Computed values

With PBEsol, we obtain for LaYRuPd in F-43m, No. 216 (remark: without LO-TO splitting) a highest optical phonon frequency at Γ of 155 1/cm.
With MACE-MPA-0 (machine-learned potential), we obtain for CrFeCoGa in F-43m (remark: without LO-TO splitting) a highest optical phonon frequency at Γ of 236 1/cm.
With PET-MAD-S 1.6 (machine-learned potential), we obtain for Y2SnTe4 in C2/m, No. 12 (remark: without LO-TO splitting) a highest optical phonon frequency at Γ of 175 1/cm.
With PBEsol, we obtain for CaAl2Se4 in I422, No. 97 (remark: without LO-TO splitting) a highest optical phonon frequency at Γ of 414 1/cm.
With PBEsol, we obtain for Hf4TiC2N3 in Immm, No. 71 (remark: without LO-TO splitting) a highest optical phonon frequency at Γ of 623 1/cm.
Calculations on InSb3STe5 in Cm, No. 8 with rVV10 (remark: without LO-TO splitting) yield a highest optical phonon frequency at Γ of 176 1/cm.
Calculations on ZrWO4 in I4_1/amd, No. 141 with PBEsol (remark: without LO-TO splitting) yield a highest optical phonon frequency at Γ of 612 1/cm.
With PBEsol, we obtain for InGa2N2As in P3m1, No. 156 (remark: without LO-TO splitting) a highest optical phonon frequency at Γ of 622 1/cm.